Computed values

| crystal | case | theory | remark | result |
|---|---|---|---|---|
| a 5-layer stack of WSe2 in AbA CaC AbA CaC AbA stacking | sites lettered from the bottom, anions in capitals | rev-vdW-DF2 | not checked against measurements | lattice const. (fixed to the 1L value) 3.299 Å; Eb per interface 22.47 meV/Å^2; potential step (top vacuum minus bottom vacuum) 0.0 mV; OOP 2D polarization (positive when pointing up) 0.000 pC/m |
| 4-layer stack of BN in Ab Bc Cb Ba stacking | sites lettered from the bottom, anions in capitals | LDA | not checked against measurements | lattice const. (fixed to the 1L value) 2.489 Å; potential step (top vacuum minus bottom vacuum) 301.6 mV; OOP 2D polarization (positive when pointing up) 2.670 pC/m |
| few-layer WS2 (N = 4, stacking order AbA BcB CbC BaB) | sites lettered from the bottom, anions in capitals | rev-vdW-DF2 | not checked against measurements | lattice const. (fixed to the 1L value) 3.170 Å; Eb per interface 22.61 meV/Å^2; potential step (top vacuum minus bottom vacuum) -122.2 mV; OOP 2D polarization (positive when pointing up) -1.082 pC/m |
| 5-layer stack of MoS2 in AbA BcB AbA BcB CbC stacking | sites lettered from the bottom, anions in capitals | LDA | not checked against measurements | lattice const. (fixed to the 1L value) 3.120 Å; potential step (top vacuum minus bottom vacuum) -83.8 mV; OOP 2D polarization (positive when pointing up) -0.742 pC/m |